Calculated properties

Calculations on the initial uptake of dicarbonyl(cyclopentadienyl)(ethyl)ruthenium with no inhibitor on pristine W(110) compared to a-SiO2 with a surface OH density of 4.1 per nm² (P_prec = 10 Pa) with transition-state theory on optB88-vdW//r2SCAN+rVV10 (no better than guessing on published processes) (remark: r2SCAN+rVV10 missed its lab check on sticking probabilities; first steps on ideal surfaces, not a film's selectivity; one patch of a glass that a learned potential made; the slab has a lower form; this approach missed its lab check on selectivity; uptake on SiO2 is rough; uptake on W(110) may be too high) yield an orders of magnitude by which uptake on W(110) is faster than on SiO2 at 150 °C of 3.1, an orders of magnitude by which uptake on W(110) is faster than on SiO2 at 250 °C of 3.5 and an orders of magnitude by which uptake on W(110) is faster than on SiO2 at 350 °C of 3.8.